[r2SCAN+rVV10] zinc beryllium telluride (ZnBe2Te3) (#44): E_f = -0.48 eV per atom